First-principles data

At the one-shot HSE06 on r2SCAN+rVV10 orbitals and geometries level, a free-standing (100) film of 6 cation layers cut from antipolar orthorhombic (Pbca) HfO2 (indexed on a 10.0 × 5.2 × 5.0 Å cell, with 1 × (O replaced by NH) on each face per 26 Å² cell) (remark: not checked against measurements; sensitive to the arrangement of H; the k-mesh can miss a band edge) shows a depth of the bulk conduction band minimum below the mean vacuum level of the two faces of 1.71 eV.

At the r2SCAN+rVV10 level, the polar Pca2₁ phase of HfO2 with 12.5 cat.% Ce ((111) film, +2% biaxial strain, Hf28Ce4O64 SQS cell, single domain, axis 1 = long axis, axis 3 ∥ P (fluorite reference)) (remark: not checked against measurements) shows a C11 of 294 GPa, a C22 of 377 GPa, a C33 of 371 GPa, a C23 of 122 GPa, a C13 of 84 GPa and a C12 of 112 GPa.

At the r2SCAN+rVV10 level, Hf(NEtMe)4 adsorbed on amorphous Si3N4 with 4.3 NH2 and 4.3 NH per nm² (molecular adsorption, coverage 0.43 nm⁻²) (remark: partly dissociated, with a bond stretched by over 18%; one small patch, and a learned potential made the glass; the surface is metastable, as it has a lower form; a bond of the surface opens) shows an adsorbate charge state from Bader charge analysis (net charge, electron gain negative) of -0.02 e and a shift in the local vacuum level above the surface upon adsorption of -0.22 eV.

According to r²SCAN, Ga on Al's site at the top of the slip by [001] on (110) in RuAl (Pm-3m) (remark: this method probably overstates the magnetism) has a magnetic moment of Ga at the site nearest the fault plane of 0.00 Bohr magnetons and a m_Ga away from the fault (bulk-like site) of 0.00 Bohr magnetons.

According to ωB97M-V/SMD//B3LYP-D4 with no outer waters, [Ce(H2O)8]³⁺(aq) + HO2⁻(aq) ⇌ [Ce(HO2)(H2O)6]²⁺(aq) + 2 H2O (ligand, in any protonation state: peroxide) (remark: this method missed its lab check; the method's mean absolute error on like measurements is 8.1 log units) has a base-10 logarithm of the binding constant K at 25 °C of 13.5 and a standard reaction Gibbs energy at 25 °C of -77.3 kJ mol⁻¹.

According to r²SCAN, an In atom (bonded to 6 O; 2.59 Å from the defect) at interstitial H (charge -1; as a hydroxyl; nearest metals Zn at 2.4 Å, Zn at 2.5 Å, In at 2.6 Å, In at 2.8 Å and In at 3.0 Å) in amorphous oxide with a metal composition of In:Ga:Zn = 2:1:1 (remark: not checked against measurements; a learned potential made the glass; metals trap two of the electrons, and in HSE06 such forms are almost never as stable as charge +1; without the cell's charged background, about 0.2 eV higher per unit of positive charge; with the core hole its sign may differ) has an initial-state In 1s core-level binding energy shift relative to the In average in the defect-free film of 0.13 eV and a defect-induced initial-state shift in the In 1s binding energy of the same atom of -0.06 eV.

According to ωB97M(2)//PBE0-D3(BJ), the gas-phase reaction Sb(OiPr)3 + NH3 → Sb(NH2)(OiPr)2 + iPrOH (remark: not checked against measurements; the barrier from the reactants' complex may be much higher) has a single-step enthalpy of the transition state relative to separated reactants at 298 K of 61.9 kJ mol⁻¹.

At the r2SCAN+rVV10 level, the reaction AsH3(g) → AsH2* + H* (dissociative adsorption; AsH2 goes to the In atom and H to the P atom) at two bonded surface atoms (bare In and bare P) on clean InP(110) (1.47 nm² cell) shows a post-reaction bond distance R(As-In) of the newly formed bond of 2.62 angstrom and a post-reaction bond distance R(H-P) of the newly formed bond of 1.42 angstrom.